According to WC, the (010) surface of SrMg3SnN4 in Cm (6.9 Å film) has a calculated direct band gap of 0.331 eV.
At the HSEsol level, the (010) surface of CsRb2LaF6 in C2/m (14.0 Å film) shows a calculated direct band gap of 6.971 eV.
According to HSE06, a (100) slab of B5P2AsSb2 in C2 (slab thickness = 11.5 Å) has a calculated direct band gap of 0.846 eV.
According to HSE06, a (001) film of NaP (about 10 Å thick, with Li for the outermost Na) has a calculated direct band gap of 2.111 eV.
At the HSE06 level, a (11-20) slab of ordered Ba0.5Ca0.5S in P63/mmc (slab thickness = 8.3 Å) shows a calculated direct band gap of 3.090 eV.
According to r2SCAN+SOC, CaHgBr2 in R-3m has a calculated direct band gap of 3.882 eV.
At the HSE12 level, ordered InP0.5As0.5 in Cm shows a calculated direct band gap of 1.090 eV.
At the rSCAN level, the (100) surface of CsPO2H2 in Pnma (12.7 Å film) shows a calculated direct band gap of 5.501 eV.